Formula	Symmetry	Functional	Elastic constant C44 [GPa]	Poisson's ratio (Hill average)	Longitudinal speed of sound in a polycrystal [km/s]	Transverse speed of sound in a polycrystal [km/s]	Elastic Debye temperature [K]
rhombohedral Ir<sub>6</sub>WMoGe<sub>8</sub>	R3, #146	MACE-MPA-0 (machine-learned potential)	36.02	0.274	2.846	1.589	213.0
RbPrTe2	R-3m	SevenNet-0 (machine-learned potential)	9.52	0.298	2.663	1.429	137.9
tetragonal Ir<sub>2</sub>Nb<sub>5</sub>Zr	P-4m2, #115	SevenNet-l3i5 (machine-learned potential)	32.67	0.420	4.742	1.765	228.5
rhombohedral Rh<sub>3</sub>PO<sub>7</sub>	R3m, #160	SevenNet-0 (machine-learned potential)	44.58	0.416	5.900	2.239	327.1
FeCo5Pd	R3m	PET-OMat-S (machine-learned potential)	45.25	0.338	5.221	2.585	379.9
tetragonal Pt<sub>6</sub>VNb	P4/mmm, #123	MACE-MPA-0 (machine-learned potential)	134.7	0.310	4.778	2.506	334.1
rhombohedral CsSbSeTe	R3m, #160	PET-OMAD-S (machine-learned potential)	19.64	0.287	3.048	1.665	169.2
rhombohedral Al<sub>2</sub>In<sub>2</sub>ScSb<sub>5</sub>	R3m, #160	PET-OMAD-S (machine-learned potential)	7.60	0.363	3.663	1.697	178.7